First-principles data

crystal	symmetry	case	functional	remark	result
amorphous mixed oxide of indium, gallium and zinc in the atomic proportions 2:1:3	-	Zn atom (bonded to 4 O at 1.93 to 2.16 Å), defect-free, quenched sample 4	HSE06 on r2SCAN geometries	such values missed their lab check; a learned potential made the glass	quadrupole coupling C_Q of ⁶⁷Zn 22.6 MHz
hexagonal IrAl3	P6_3/mmc	unsupported (0001) film with a thickness of 0.39 nm, made, 3 atomic layers, both faces Al-terminated and cut 1.32 Å above the next Al/Ir layer	r²SCAN	magnetic here, unlike the bulk, perhaps spuriously; another spin state competes	largest atomic magnetic moment 0.08 μB; lowest atomic magnetic moment (negative if opposed to the largest) 0.00 μB; net sum of the atomic magnetic moments (per 4-atom cell) 0.23 μB
Ge at the coincidence interface of Ru(0001) with Ti-terminated TiN(111)	-	one solute atom per 1.01 nm², matched at 16:13 surface cells, rotated by 13.9°, TiN strained by 0.3% and 0.3%	RPBE	not checked against measurements; an idealized interface, with no sites tried inside the TiN	segregation energy from a substitutional site in bulk Ru (negative if bound) (most stable site) -0.63 eV
GaN(10-10) passivated with one NH2 group per top-layer Ga and one H atom per top-layer N	-	reaction N-H* + AlMe3 → N-AlMe2* + CH4 (first ligand exchange), 0.99 nm² cell	r2SCAN+rVV10	-	change in the cell's outward dipole (after the step, with any gaseous product gone, from the surface before the step) -0.42 e Å
cubic BN (boron nitride)	F-43m	(111) slab, 18.8 Å slab, with a stepped cut in a cell of 5.11 × 5.11 Å at 60°, on one of the slab's two faces, for the N atom 0.27 Å below the outermost atom	r²SCAN	may depend on the slab's thickness; the slab has begun to turn into another phase	Bader charge -2.30 e; shortest N-B distance 1.528 Å
cubic AlMo3	Pm-3n	Pt_Al defect, rich limits set by the pure elements or spontaneous vacancies, ignoring other compounds	RPBE on r2SCAN geometries	not checked against measurements	solution energy (Mo-rich, Pt from bulk Pt) -0.31 eV; solution energy (Al-rich, Pt from bulk Pt) 0.61 eV
cubic NiAl (nickel monoaluminide)	Pm-3m	under a constant hydrostatic tension of 2 GPa, in tension along [100], other stresses relaxed, stress and strain counted from the hydrostatic state	r²SCAN	not checked against measurements; in r2SCAN an instability sets in before the peak	ideal tensile strength (first peak of the true stress) 42.3 GPa; engineering tensile strain at the peak stress 60 %
O vacancy near the amorphous SiO2/amorphous InGaZnO4 interface (model 2)	-	3.2 Å into the amorphous InGaZnO4 from interface 1	r²SCAN	one site in one model; one charge is only metastable; the defect moves or rebonds away from this site; a lower state of another sort isn't counted; an unsure charge correction; a lower structure may be missing; the same calculation in HSE06 missed its lab check	transition level above valence band of amorphous InGaZnO4 (+2/+1) 2.85 eV
wurtzite Al0.67Sc0.33N with Zn on 4.17% of the cation sites and Si on 4.17% of the cation sites	-	stress-free, one quasi-random Al28Sc16Si2Zn2N48 cell, uniform polarization reversal through the layered hexagonal structure	HSE06 on r2SCAN+rVV10 geometries	not checked against measurements	switching barrier 88.3 meV per formula unit
amorphous SiO2 with 4.1 F per nm²	-	etch step (*O)3SiF + Cl(g) → (*O)2SiClF + *O• (Cl• breaking the Si-O back bond, from the Si side), at a site where one Si atom starts bonded to F at 1.56, O at 1.61, O at 1.62, O at 1.63 Å, 1.45 nm² cell	transition-state theory on rev-vdW-DF2//r2SCAN+rVV10	r2SCAN+rVV10 missed its lab check on barriers; one patch of a glass that a learned potential made; one site of one small amorphous model; semilocal DFT tends to lower or remove radicals' barriers; the surface is metastable, as it has a lower form	log10 of the rate constant of crossing the barrier in s⁻¹ (from the adsorbed state, 25 °C) -4.7; log10 of the rate constant of crossing the barrier in s⁻¹ (from the adsorbed state, 250 °C) 2.6; log10 of the rate constant of crossing the barrier in s⁻¹ (from the adsorbed state, 600 °C) 6.4
diffusion of the Si self-interstitial along the coincidence interface of tetragonal MoSi2(110) with N-terminated TiN(111)	-	matched at 4:9 surface cells, rotated by 0.1°, TiN strained by 0.9% and 0.6%	PBEsol	the same calculation in r2SCAN missed its lab check; an idealized interface	migration barrier in the easiest direction minus the bulk's, plus the segregation energy -4.93 eV
wurtzite aluminum nitride	-	B_Al-Sc_Al complex, charge +1, spin 1/2, about Cs symmetry, nucleus: N with 4 Al at 1.87 to 1.90 Å, 2.91 Å from the atom with the most spin, mean of 2 alike	HSE06	-	isotropic ¹⁴N hyperfine coupling a 3.48 MHz; axial ¹⁴N hyperfine coupling b (A∥ = a + 2b) 2.42 MHz; quadrupole coupling eQVzz/h of ¹⁴N 0.13 MHz; field-gradient asymmetry η 0.70; net spin on the atom (in its Voronoi cell) 0.041 electrons; net s spin on the atom (in its PAW sphere) 0.002 electrons